Calculated properties

Lu<sub>4</sub>Ba<sub>3</sub>O<sub>9</sub> in #146, F substituting for O, 9b site (0.0, 0.54, 0.58), under growth conditions most favorable to the defect | r2SCAN with HSE06 band edges | E<sub>f</sub>(q = +1, E<sub>F</sub> = E<sub>VBM</sub>): -3.27 eV | E<sub>f</sub>(q = 0, E<sub>F</sub> = E<sub>VBM</sub>): 1.29 eV